DFT results

orthorhombic Ga4SnO7 (space group Pmn21, No. 31) / Boltzmann equation in the hybrid HSE06 / share of the lattice thermal conductivity that is tunnelling between modes at 300 K by the Boltzmann equation in HSE06: 7.06 % / ratio of the best direction's lattice thermal conductivity to the worst's at 300 K by the Boltzmann equation in HSE06: 1.17 / lattice thermal conductivity in HSE06 at 300 K in the worst direction: 3.79 W/(m K) / mean width of the phonons, as a share of their frequency, at 300 K by the Boltzmann equation in HSE06: 1.63 % / mean lattice thermal conductivity at 300 K by the Boltzmann equation in HSE06: 4.18 W/(m K)
monoclinic ScNb3O9 (space group P21/m, No. 11) / HSE06 / volume: 13.0 Å³ per atom
monoclinic Na2ZnSn3 (space group Cm, No. 8) / r2SCAN / volume: 26.1 Å³ per atom
monoclinic Ag2CdSiSe3S(10-1) surface (space group Pc, No. 7) / r2SCAN / surface energy: 0.35 J/m²